DFT results

RbNa2Cu3P2 (R-3m, no. 166) | DFT (r2SCAN) | calculated widest DOS gap near the Fermi level E_F: 0.700 eV | calculated energy separation between the highest filled and lowest empty states: 0.700 eV
Pb2Sn2SeTe3 (P1), neutral Te vacancy (site 1 of 3), 32-atom cell | Hartree-Fock (remark: doubtful) | calculated widest DOS gap near the Fermi level E_F: 3.442 eV | calculated energy separation between the highest filled and lowest empty states: 3.442 eV
SrYCuSe3 (P21/m), As substituting for Se (next to 1 Cu), 1 in 12 | DFT-PBEsol | calculated widest DOS gap near the Fermi level E_F: 0.623 eV | calculated energy separation between the highest filled and lowest empty states: 0.000 eV
barium hafnium sulfide (BaHfS3) (Cmmm, no. 65) | TASK | calculated widest DOS gap near the Fermi level E_F: 1.724 eV | calculated energy separation between the highest filled and lowest empty states: 1.724 eV
SrCaNI (P-6m2, no. 187) | hybrid DFT (HSE06) | calculated widest DOS gap near the Fermi level E_F: 3.040 eV | calculated energy separation between the highest filled and lowest empty states: 3.040 eV
Ga4Al3As7 (R3, no. 146), neutral Al self-interstitial, supercell of 42 atoms | AM05 | calculated widest DOS gap near the Fermi level E_F: 0.437 eV | calculated energy separation between the highest filled and lowest empty states: 0.000 eV
Cs2AgCl7 (C2/m), neutral Cl vacancy (2-fold site), 30-atom cell | DFT-PBEsol | calculated widest DOS gap near the Fermi level E_F: 1.095 eV | calculated energy separation between the highest filled and lowest empty states: 0.132 eV
BaPtAs2O8 (C2/m, no. 12), neutral Ar in an interstitial position, supercell of 36 atoms | hybrid DFT (HSE06) | calculated widest DOS gap near the Fermi level E_F: 3.416 eV | calculated energy separation between the highest filled and lowest empty states: 3.416 eV
MgBi4O8 (P1, no. 1), Se incorporated on the Bi sublattice (site 3 of 4), substitution level 1/8 | hybrid DFT (HSE06) | calculated widest DOS gap near the Fermi level E_F: 1.460 eV | calculated energy separation between the highest filled and lowest empty states: 0.000 eV
Mg2Al2S2Se3, neutral vacancy on the Se sublattice (3-fold site) in a sheet, supercell of 36 atoms | HISS | calculated widest DOS gap near the Fermi level E_F: 1.264 eV | calculated energy separation between the highest filled and lowest empty states: 1.264 eV
RbKBrI (P4/mmm, no. 123), neutral vacancy on the Rb sublattice, supercell of 32 atoms | DFT-PBEsol (remark: doubtful: the moment doesn't fit the electron count, so bands are partly filled on this k-mesh) | calculated widest DOS gap near the Fermi level E_F: 4.064 eV | calculated energy separation between the highest filled and lowest empty states: 0.000 eV
RbYIn2Cl6 (R3, no. 146) | MS-PBEl | calculated widest DOS gap near the Fermi level E_F: 3.879 eV | calculated energy separation between the highest filled and lowest empty states: 3.879 eV